Computed values

At the transition-state theory on RPBE//r2SCAN+rVV10 level, the etch step CH2F2(g) → CH2F (on 1 O) + F (on 1 Al) (CH2F2 breaking its C-F bond) on adsorbate-free (0001) surface of alpha-phase Al2O3 (1.37 nm² slab model) (remark: not checked against measurements) shows a log10 of the forward rate per vacant site (s⁻¹) from the gas at a reactant partial pressure of 1 Torr and 250 °C of -4.3, a log10 of the forward rate per vacant site (s⁻¹) from the gas at a reactant partial pressure of 1 Torr and 600 °C of -2.0, a log10(k/s⁻¹) for barrier crossing from the adsorbed state at 25 °C of -1.4, a log10(k/s⁻¹) for barrier crossing from the adsorbed state at 250 °C of 4.3 and a log10(k/s⁻¹) for barrier crossing from the adsorbed state at 600 °C of 7.4.